First-principles data

Q: What does r²SCAN give for tetragonal MgPd₆Pb (space group P4/mmm, tetragonal)?
A: The formation energy from the elements is -0.38 eV per atom.

Task: estimate the r²SCAN result for orthorhombic TaNi₂Ru (space group Cmcm, orthorhombic).
Answer: calculated band gap 0.00 eV

Q: What does r2SCAN+rVV10 give for monoclinic Ba₂SnAs₂ (space group P2₁/c, monoclinic)?
A: The volume is 33.2 Å3/atom.

Task: estimate the r²SCAN result for the (11-26) facet of rhombohedral CaIrF₆ (space group R-3, rhombohedral).
Answer: surface energy σ 0.48 J m⁻²

Q: What does r2SCAN, harmonic give for monoclinic Cu₂In₂SeS₃ (space group C2, monoclinic)?
A: The lowest Γ-point optical phonon frequency (r2SCAN, negative if imaginary) is 67 1/cm, the r2SCAN frequency of the highest-lying Γ phonon before the LO-TO correction is 311 1/cm, the ω_min at cell-doubling q-points (r2SCAN, negative if imaginary) is 47 1/cm, the frequency of the most unstable phonon mode from r2SCAN (negative, or 0 if all modes are stable) is 0 1/cm, the highest frequency in the r²SCAN phonon dispersion is 322 1/cm and the average phonon frequency ⟨ω⟩ calculated with r2SCAN is 176 1/cm.

Task: estimate the r2SCAN+rVV10 result for monoclinic PdRu₁₁O₄₈ (space group C2, monoclinic).
Answer: volume 14.3 Å3/atom

Task: estimate the GGA-PBEsol result for tetragonal Hf₂Nb₂Rh (space group I4/mmm, tetragonal).
Answer: volume 17.8 Å3/atom

Q: What does BEEF-vdW, on RPBE's structures give for the (111) facet of cubic Ni₃Ga₄Al₃ (space group Im-3m, cubic)?
A: The ΔE_ads of H* (DFT, BEEF-vdW) is -0.09 eV, the E_ads of CO (BEEF-vdW) is -1.36 eV and the BEEF-vdW adsorption energy difference E_ads(H) − E_ads(CO) is 1.27 eV.

Task: estimate the r²SCAN result for Ca3Mg2Ni13 (space group R-3m).
Answer: density ρ 6.27 g/cm^3, energy above the lowest-energy combination of other phases 0 meV per atom, cohesion energy 4.03 eV per atom and density of states at the Fermi level 0.68 per eV per atom

Q: What does r²SCAN give for La4Ir (space group I41/amd) (remark: the magnetic order is undecided)?
A: The magnetic moment per atom is 0.16 μ_B/atom.

Task: estimate the r²SCAN result for Mn9FeCo8Al18 (space group C2/m).
Answer: rigidity modulus 93 GPa and modulus of elasticity 222 GPa

Task: estimate the HSE result for trigonal LaSnSbO₆ (space group P312, trigonal).
Answer: calculated band gap 5.12 eV